Formula; System; Theory; Remark; C_Q (e²qQ/h) of ¹⁷O [MHz]
amorphous InGaZnO4 of low density (4.75 g/cm³); "O atom (bonded to 1 In and 2 Ga; 3.91 Å from the defect) at interstitial H (charge +1; as a hydroxyl; nearest metals Ga at 2.5 Å, In at 2.8 Å, In at 2.9 Å, In at 3.0 Å and In at 3.0 Å)"; HSE06 on r2SCAN geometries; "such values missed their lab check; a learned potential made the glass; includes a lasting rearrangement of the glass"; 5.43